Simulation summary

- Na4SnS4 (sodium tetrathiostannate) in P-42_1c, no. 114, (112) facet: DFT (r2SCAN) surface energy σ 0.38 J/m2